Computed values

crystal & space group & method & volume per atom [Å³/atom] \\
\hline
Sn3SiGe2O12 & P2 & GGA-PBEsol & 15 \\